Simulation summary

According to transition-state theory on rev-vdW-DF2//r²SCAN+rVV10 (no better than guessing on published processes), the initial uptake of tricarbonyl(trimethylenemethane)ruthenium after the inhibitor butanal (100 Pa; a layer with a one-molecule gap in each cell wherever it stays) on pair of bare W(110) and, as its reference, amorphous SiO2 with 4.1 OH/nm² (at 10 Pa precursor) (remark: this method missed its lab check on sticking probabilities; first steps on ideal surfaces, not a film's selectivity; one patch of a glass that a learned potential made; the limits are for a further step that takes 1 s or no time; the reference surface relaxed to a lower form; the slab has a lower form; this approach missed its lab check on selectivity; uptake on W(110) is rough) has a lower limit of log_10[R_uptake(W(110))/R_uptake(SiO2)] at 150 °C of -3.4, a lower limit of log_10[R_uptake(W(110))/R_uptake(SiO2)] at 250 °C of -3.3, a lower limit of log_10[R_uptake(W(110))/R_uptake(SiO2)] at 350 °C of -3.0, an upper bound of log_10(r_W(110)/r_SiO2), r = uptake rate, at 150 °C of 1.6, an upper bound of log_10(r_W(110)/r_SiO2), r = uptake rate, at 250 °C of -0.9 and an upper bound of log_10(r_W(110)/r_SiO2), r = uptake rate, at 350 °C of 1.0.